Calculated properties

Task: estimate the harmonic transition-state theory on RPBE//rev-vdW-DF2 result for the reaction Co(tmeda)Cl2* → Co(CH3N(CH2)CH2CH2N(CH3)CH3)Cl2* + H* on Co/Si-terminated CoSi(100) precovered with 3.8 I per nm² (1.56 nm² cell, tmeda: tetramethylethylenediamine) (remark: the search may have missed a lower arrangement of the layer; any barrier to entering the layer is left out; may be too fast, as any rise to the separated fragments isn't counted).
Answer: common logarithm of the reaction probability per surface collision from the gas phase at 300 °C, layer blocking not included -27.3

Task: estimate the r2SCAN meta-GGA result for Al diffusion along the (20-21)[1-210] symmetric tilt grain boundary in hcp Ru (remark: this method missed its lab check).
Answer: segregation energy relative to the most stable site in bulk Ru (negative = favourable) -0.61 eV

Task: estimate the LAK on r²SCAN geometries result for W-substituted R3m InGaZnO4 (Zn-site fraction 4%, dopant density 4.9×10²⁰ cm⁻³) (Ga and Zn on distinct layers, neutral supercell dopants, host r2SCAN lattice constants, 3m site symmetry, SOC neglected) (remark: not checked against measurements).
Answer: band velocity at the Fermi surface normalized to the undoped band's (corrected for the dopant array's band folding) 1.01, spectral weight retained by the unfolded band at EF 97 %, relative W weight in the band's Fermi-surface states 0.3 % and pre-doping band weight on the replaced atom at EF 0.3 %

Task: estimate the transition-state theory on RPBE//r²SCAN+rVV10 result for the reaction O-WF5* + H2O → O-WF4(OH)* + HF (co-reactant's ligand exchange; following O-H* + WF6 → O-WF5* + HF; the grafted W is bonded to one O of the surface) on hydroxylated α-phase Al2O3(0001) at 15.3 bridging OH per nm² (simulation cell of area 1.37 nm²) (remark: r2SCAN+rVV10 missed its lab check on barriers).
Answer: log10(k/s⁻¹) from the adsorbed state at 300 °C 1.6 and log10(k/s⁻¹) from the adsorbed state at 400 °C 2.9

Q: What does harmonic transition-state theory on r²SCAN+rVV10//rev-vdW-DF2 give for SiFN(CH3)2_ad → N(CH3)2_ad + SiF_ad on NiSi(010) (Ni/Si-term., b < a < c) (remark: the same calculation in rev-vdW-DF2 missed its lab check on barriers)?
A: The log10 of the rate constant of the forward reaction in s⁻¹ at 200 °C is 10.0, the log10 of the rate constant of the forward reaction in s⁻¹ at 300 °C is 10.6, the log10 of the rate constant of the forward reaction in s⁻¹ at 400 °C is 11.0 and the log10 of the reverse rate constant in s⁻¹ at 300 °C, per site at unit coverages is 11.7.

Q: What does PBEsol ΔSCF on r²SCAN+rVV10 geometries give for a C atom (in C2H5; bonded to 2 H and C, and to O of the surface) of reacted GaEt3 (split into C4H10Ga (on O) and C2H5CuO (with CuO from the slab, with no bond to the surface)) on clean Cu2O(111) slab (at a coverage of 0.81/nm²) (remark: its lab check passed, but had no case like this; another termination may be more stable; the surface is metastable, as it has a lower form; includes a rearrangement of the slab; other products may be lower)?
A: The C 1s BE (vs. E_vac of the adsorbate-free surface, one-point calibration to experiment) is 290.94 eV.

Task: estimate the PBEsol ΔSCF on r²SCAN+rVV10 geometries result for an Al atom (bonded to O and 2 C, and to O of the surface) of intact adsorbed AlMe2(OiPr) on OH-covered 4H-SiC (0001) face (one OH per topmost silicon atom) (at a coverage of 1.02/nm²) (remark: its lab check passed, but had no case like this; an idealized termination; its calibration, in a metal, may not carry over).
Answer: Al 2p3/2 BE (vs. E_vac of the adsorbate-free surface, one-point calibration to experiment) 77.81 eV

Q: What does HSE06 hybrid DFT give for a vanadium atom occupying a Si lattice site in sinoite (Si2N2O) (ground-state structure at each charge state q) (remark: the supercell may bias an open shell's anisotropy; not checked against measurements)?
A: The ΔEf (q = 0) at a hydrostatic volume change ΔV/V0 = -1.5% is 83 meV, the ΔEf (q = 0) at a hydrostatic volume change ΔV/V0 = +1.5% is -94 meV, the change in defect formation energy at -2% biaxial strain in the (001) plane for charge state 0 is 181 meV, the change in defect formation energy at +2% biaxial strain in the (001) plane for charge state 0 is -288 meV, the formation energy change ΔE_form of the defect in charge state 0 (uniaxial stress ∥ [100], -1% strain) is 65 meV and the formation energy change ΔE_form of the defect in charge state 0 (uniaxial stress ∥ [100], +1% strain) is -71 meV.

Task: estimate the binary-encounter-Bethe (BEB) theory on G0W0 levels//ωB97X-D3(BJ) result for gaseous CrS3 (name: chromium trisulfide) (remark: not checked against measurements; spin-contaminated).
Answer: maximum of the total ionization cross section σ_ion(E) for electron collisions 14.9 Å² and electron impact energy at maximum σ_ion 66 eV

Q: What does r²SCAN-D4//ωB97X-D3(BJ) give for the gas-phase protolysis Sn(CH3)3(OH) + H2O → Sn(CH3)2(OH)2 + CH4?
A: The molar reaction enthalpy ΔrH at T = 298 K is -62.8 kJ mol⁻¹.

Q: What does ωB97X-D3(BJ) give for the reactant complex of the gas-phase ligand exchange Ti(N(CH3)2)4 + BCl3 → Ti(N(CH3)2)3Cl + BCl2N(CH3)2 (spin-zero state)?
A: The S_rel (298 K, 1 bar, separated reactants as zero) is -214.5 J/(mol K), the length of the additional Ti-Cl bond between the two reactants is 2.86 angstrom, the Mayer bond order for the additional inter-reactant Ti-Cl bond is 0.25 and the sum of Hirshfeld atomic charges Σq over the fragment from reactant 1 is 0.17 e.

Q: What does PBEsol on r²SCAN geometries give for In substituted at the Ru position in non-crystalline Ru72B28 (arithmetic mean over sites) (remark: not checked against measurements; a learned potential made the glass; some hops differ from the host atom's; sites were chosen for an easy hop of the host's atom)?
A: The dopant–vacancy pair binding energy, adjacent Ru vacancy, positive if attractive is 0.63 eV.

Task: estimate the HSE06 hybrid DFT result for Ba on Hf's site next to interstitial Li in monoclinic HfO2 (P21/c) (charge 0, spin 1/2, about C1 symmetry, nucleus: O with 1 O at 2.06 Å and 3 Hf at 2.13 to 2.30 Å, with the most spin) (remark: this charge is never the stable one).
Answer: ¹⁷O hyperfine coupling (Axx + Ayy + Azz)/3 -78.1 MHz, axial component of the ¹⁷O hyperfine tensor, (A∥ − A_iso)/2 -98.8 MHz, nuclear quadrupole coupling constant of ¹⁷O -8.83 MHz, η_EFG 0.16, Voronoi atomic spin population ρ 0.600 electrons and s-orbital spin population in the atom's PAW sphere 0.014 electrons

Q: What does HSE06 on r²SCAN+rVV10 geometries give for polar orthorhombic (Pca21) HfO2 with Y on 12.5% of the cation sites and W on 6.25% of the cation sites (stress-free, one quasi-random Hf26Y4W2O64 cell, uniform polarization reversal with the polar and spacer layers swapping roles) (remark: another path to the same state is lower)?
A: The computed energy band gap (at the transition state) is 4.1 eV.

Q: What does r2SCAN meta-GGA give for an O atom (bonded to 2 In and 1 Ga at 1.84 to 2.27 Å) in a-In–Ga–Zn–O with cation ratio In:Ga:Zn = 1:4:1 (quenched structure 5, no defects) (remark: such values missed their lab check; a learned potential made the glass)?
A: The ¹⁷O quadrupole coupling C_Q (eQV_zz/h) is 5.67 MHz and the quadrupolar asymmetry is 0.25.

Q: What does LAK on r²SCAN geometries give for a Ga atom (bonded to 4 O; 2.94 Å from the defect) at interstitial H (charge -1; as a hydroxyl; nearest metals In at 2.4 Å, In at 2.7 Å, In at 2.8 Å, Ga at 2.9 Å and In at 3.4 Å) in a-In–Ga–Zn–O with cation ratio In:Ga:Zn = 10:1:1 (remark: such values missed their lab check; a learned potential made the glass; the structure isn't a minimum in HSE06; it may ionize in a larger cell; metals trap two of the electrons, and in HSE06 such forms are almost never as stable as charge +1; includes a lasting rearrangement of the glass)?
A: The C_Q (e²qQ/h) of ⁷¹Ga is -16.3 MHz.

Task: estimate the rev-vdW-DF2 result for the band of the skeletal bend at Al bonded to C and three O (mixed with the Ga-O stretch of O bonded to Al, Ga and Zn; the higher in wavenumber of 2 such; one mode per cell) at the reacting site before the step O-AlMe(OiPr)* + H2O → O-Al(OH)(OiPr)* + CH4 (earlier: AlMe2(OiPr) monomer binds at O-H and loses Me as CH4) on a-InGaZnO4 with 6.9 surface OH sites per nm² (simulation cell of 1.2 nm²) (remark: such values missed their lab check in r2SCAN+rVV10; one small patch, and a learned potential made the glass; less sure, as it couples to atoms that were held).
Answer: harmonic wavenumber 501 cm-1

Task: estimate the r²SCAN+rVV10 result for one NO molecule in glassy TiSi2O6 (deepest energy well in a single cell, centered 2.92 Å from the closest atom of the undisturbed matrix, with a closest contact of 2.69 Å between N and O) (remark: not checked against measurements; a learned potential made the glass; the search can miss sites where the gas takes an electron or reacts).
Answer: E_sol (vs. free gas, < 0 if bound) -0.39 eV and ZPE correction to E_sol 0.03 eV

Q: What does PW6B95-D3(BJ)//ωB97X-D3(BJ) give for the vapor-phase abstraction reaction of SiH2I2 with fluorine atoms producing SiHI2 and HF?
A: The molar reaction enthalpy ΔrH at T = 298 K is -204.4 kJ mol⁻¹.

Task: estimate the rev-vdW-DF2 result for Cu(cyclo[CCHCHCHCH])(P(CH3)3) adsorbed on Al/Cu-terminated θ-CuAl2(101).
Answer: minimum Cu(ads)-Cu(surf) bond distance 2.35 angstrom, closest Cu(ads)–Al(surf) contact 2.50 angstrom, closest C(ads)–Cu(surf) contact 2.09 angstrom, closest C(ads)–Al(surf) contact 2.09 angstrom, adsorbate Cu–P bond length 2.20 angstrom and adsorbate C–P bond length 1.83 angstrom

Q: What does HSE06 hybrid DFT give for an O vacancy in amorphous In-W oxide (In:W = 5:1) (mean over 6 sites with 4 In around the O site) (remark: a learned potential made the glass; not checked against measurements)?
A: The minimum single-hop barrier for vacancy migration, q = +2 is 0.64 eV.

Q: What does transition-state theory on RPBE with r²SCAN+rVV10's prefactor give for a homoepitaxial Pt adatom at a close-packed step on Pt(100) (remark: the same calculation in r2SCAN+rVV10 missed its lab check on barriers)?
A: The jump rate per path parallel to the step at its foot, 25 °C is 66 s⁻¹, the jump rate per path parallel to the step at its foot, 100 °C is 9200 s⁻¹, the jump rate per path parallel to the step at its foot, 250 °C is 2.6e+06 s⁻¹ and the jump rate per path parallel to the step at its foot, 400 °C is 5.8e+07 s⁻¹.

Q: What does optB88-vdW//rev-vdW-DF2 give for the reaction NiCp(NO)* + H* → Ni(NO)* + CpH* on Al-terminated Ni2Al3(10-11) (remark: the same calculation in rev-vdW-DF2 missed its lab check; probably too high; only an estimate, as no saddle converged)?
A: The activation barrier from reactants adsorbed at infinite separation is 2.22 eV.

Q: What does r2SCAN meta-GGA give for an O atom (bonded to 2 In and 1 Zn; to 2 In and 2 Zn without the defect; 2.31 Å from the defect) at an O vacancy (charge 0; the missing O was bonded to 2 In and 2 Zn; nearest metals In at 1.2 Å, Zn at 2.0 Å, In at 2.5 Å, Zn at 2.7 Å and Zn at 3.6 Å) in amorphous indium-zinc oxide (1:5 In:Zn) (remark: such values missed their lab check; a learned potential made the glass)?
A: The ¹⁷O quadrupole coupling C_Q (eQV_zz/h) is 4.97 MHz and the quadrupolar asymmetry is 0.48.